DFT results

tetragonal La2CoO4 in I4/mmm, no. 139 was studied in r²SCAN, where its average on-site plus induced spin moment μs per Co equals 2.81 μB.